Calculated properties

Ba<sub>2</sub>LaTaO<sub>6</sub> (space group Fm-3m, no. 225) / PBEsol / D<sub>calc</sub>: 7.10 g/cm^3
ZrV<sub>2</sub>N<sub>2</sub> (space group P2<sub>1</sub>2<sub>1</sub>2, no. 18), without spin polarization / PBE / formation energy: -1.19 eV/atom
cobaltous sulfide (space group P4/nmm, no. 129) / r²SCAN+rVV10 / formation energy: -0.36 eV/atom; vs expt.: CoS (P63/mmc): formation enthalpy = -80.8 kJ/mol (298 K)
NaNiFeF<sub>6</sub> (space group R3, no. 146) / PBE / highest magnetic moment on any atom: 3.81 μB / saturation magnetisation μ_0M_s: 0.30 T
TiRh<sub>3</sub> (space group Pm-3m, no. 221) / PBE / net spin moment: 0.00 μB/atom
Co<sub>3</sub>H (space group Immm, no. 71) / r2SCAN / net spin moment: 1.28 μB/atom
TlC<sub>8</sub>F (space group P3, no. 143) / HSE06 / calculated minimum direct band gap: 0.21 eV
Mn3WO6 (space group R-3) / r²SCAN+U / D<sub>calc</sub>: 6.16 g/cm^3 / E<sub>hull</sub> (compound itself excluded from the hull): 14 meV atom⁻¹
WReBeC2 (space group R-3m) / r2SCAN / bulk modulus B<sub>0</sub>: 355 GPa
NaBiNi<sub>2</sub>O<sub>6</sub> (space group P312, no. 149) / HSE06 / calculated minimum direct band gap: 2.51 eV
RbMgAlF<sub>6</sub> (space group F-43m, no. 216) / r²SCAN0 / net spin moment: 0.00 μB/atom
HfMnIr<sub>2</sub> (space group Fm-3m, no. 225) / PBE / mean atomic volume: 16.1 Å^3/atom